Simulation summary

Compound & Symmetry & System & lab value & Method & Result \\
\hline
In3BN2As2 & Cm & - & - & OFR2 & electronic DOS in a window of about ±0.2 eV centered on the Fermi energy 0.112 states/eV per atom \\
Cd2AgCuBa2S5 & Cm, No. 8 & +0.75% (001) biaxial strain & - & r2SCANh+SOC & V/N 24 Å³/atom \\
beta-Ge3N4 & P63/m & -1% biaxial strain in the (10-10) plane & - & r2SCAN & theoretical minimum direct energy gap 2.759 eV \\
rock-salt ZnO & Fm-3m, No. 225 & applied [110]–[001] shear of +1.8% & unstrained ZnO (hexagonal, P63mc): band gap = 3.35 eV & HSE06 & theoretical bandgap 2.6 eV \\